Simulation summary

| compound | space group | method | E (HSE06) [GPa] | shear modulus (HSE06) [GPa] | bulk modulus B [GPa] | experiment |
|---|---|---|---|---|---|---|
| NaBaTaReO6 | F-43m | HSE06 hybrid DFT | 288 | 114 | 204 | - |
| Al$_{4}$O$_{8}$Si | P2$_{1}$/c | HSE06 hybrid DFT | 420 | 170 | 263 | Al4O8Si (mullite, Pbam): bulk modulus 167.5 GPa (single crystal, 298 K, derived from single-crystal elastic constants, resonant ultrasound spectroscopy) |